At the DFT (r2SCAN) level, an O vacancy with added H near the interface of amorphous Al2O3 on β-Ga2O3(-201) (1.1 Å into the β-Ga2O3 from interface 1) (remark: one site in one model; the passivant doesn't stay bonded at the defect; its depth differs with its charge; the same calculation in HSE06 missed its lab check) shows a (+3/+1) trap energy level above the β-Ga2O3 valence band (E_T − E_V) of 1.37 eV.